First-principles data

We ran RPBE//r²SCAN+rVV10 on the reaction PH3(g) → PH2* + H* (dissociative adsorption) at neighbouring atoms of two dimers in one row (bare Ge and bare Ge) on clean Si(001)-(2×1) (surface cell area 2.36 nm²) (remark: not checked against measurements; the path was followed in a higher electronic state) and found that its product energy referenced to the separated reactants is -0.65 eV.
We ran rev-vdW-DF2//r²SCAN+rVV10 on the reaction SiH4(g) + Cl* → SiH3* + HCl(g) (exchange with a surface group; the two bonds swap partners) at a surface Si atom on Si(001)-2x1:Cl (surface cell area 2.36 nm²) (remark: not checked against measurements; other bonds change too) and found that its E(separated products) − E(separated reactants) is 0.56 eV and its E(adsorbed products) − E(separated reactants), before desorption is 0.71 eV.
When the reaction [C3H7O]* + MoO2Cl2 → Cl* + [C3H7O]MoO2Cl at a full inhibitor layer of isopropanol (bound by iPrOH + OH* → C3H7O* + H2O; 3.6 per nm²), less one molecule per cell, on OH-terminated amorphous Al$_{2}$O$_{3}$ (7.2 OH nm⁻²) (1.11 nm² surface unit cell) is calculated with rev-vdW-DF2//r²SCAN+rVV10 (remark: not checked against measurements; one patch of a glass that a learned potential made; the slab has a lower form), the reaction energy with the products still adsorbed, referenced to the separated reactants is -0.74 eV and the E(separated products) − E(separated reactants) is -0.14 eV.
When the decomposition of surface-bound SiHN(CH$_{3}$)$_{2}$ to surface-bound N(CH$_{3}$)$_{2}$ and SiH on silicon-terminated TaSi$_{2}$(10$\bar{1}$2) is calculated with r²SCAN+rVV10//rev-vdW-DF2 (remark: not checked against measurements), the reaction energy at infinite separation of the adsorbed species is -0.36 eV.